formula & system & theory & remark & result \\
\hline
amorphous HfO2 with 6.7 OH per nm² & bis(ethylcyclopentadienyl)ruthenium adsorbed on a full inhibitor layer of 3-hexyne (bound by hexyne + H* → C6H11*; 2.5 per nm²), less one molecule per cell,, 1.19 nm² cell & transition-state theory on HSE06-D3(BJ)//r2SCAN+rVV10 & not checked against measurements; crowded by its periodic images; one patch of a glass that a learned potential made; with estimated vibrations & Arrhenius E_des for intact molecular desorption at 250 °C 1.02 eV; log10 of the rate constant for non-dissociative desorption in s⁻¹ at 150 °C 6.1; log10 of the rate constant for non-dissociative desorption in s⁻¹ at 250 °C 8.4; log10 of the rate constant for non-dissociative desorption in s⁻¹ at 350 °C 10.0 \\
bare W(110) & MoCl5 adsorbed on a full inhibitor layer of methanesulfonic acid (bound by MeSO3H → CH3SO3* + ½ H2; 6.1 per nm²), less one molecule per cell,, 1.48 nm² cell & transition-state theory on optB88-vdW//r2SCAN+rVV10 & not checked against measurements; with estimated vibrations & Arrhenius E_des for intact molecular desorption at 400 °C 2.06 eV; log10 of the rate constant for non-dissociative desorption in s⁻¹ at 250 °C -1.2; log10 of the rate constant for non-dissociative desorption in s⁻¹ at 400 °C 3.3; log10 of the rate constant for non-dissociative desorption in s⁻¹ at 550 °C 6.1 \\
a-SiO2 with a surface OH coverage of 4.1 per nm² & (cyclopentadienyl)tris(dimethylamido)hafnium adsorbed on a full inhibitor layer of butanoic acid (bound by nPrCOOH + OH* → C4H7O2* + H2O; 3.4 per nm²), less one molecule per cell,, 1.45 nm² cell & transition-state theory on HSE06-D3(BJ)//r2SCAN+rVV10 & not checked against measurements; one patch of a glass that a learned potential made; the slab has a lower form; with estimated vibrations & Arrhenius E_des for intact molecular desorption at 250 °C 1.09 eV; log10 of the rate constant for non-dissociative desorption in s⁻¹ at 150 °C 6.1; log10 of the rate constant for non-dissociative desorption in s⁻¹ at 250 °C 8.6; log10 of the rate constant for non-dissociative desorption in s⁻¹ at 350 °C 10.3 \\
a-Al2O3 with a surface OH coverage of 7.2 per nm² & MoO2Cl2 adsorbed on a full inhibitor layer of trichloro(propyl)silane (bound by Si(nPr)Cl3 + H* → SiC3H7Cl2* + HCl; 2.7 per nm²), less one molecule per cell,, 1.11 nm² cell & transition-state theory on rev-vdW-DF2//r2SCAN+rVV10 & not checked against measurements; one patch of a glass that a learned potential made; the slab has a lower form; with estimated vibrations & Arrhenius E_des for intact molecular desorption at 400 °C 0.92 eV; log10 of the rate constant for non-dissociative desorption in s⁻¹ at 250 °C 9.4; log10 of the rate constant for non-dissociative desorption in s⁻¹ at 400 °C 11.4; log10 of the rate constant for non-dissociative desorption in s⁻¹ at 550 °C 12.7 \\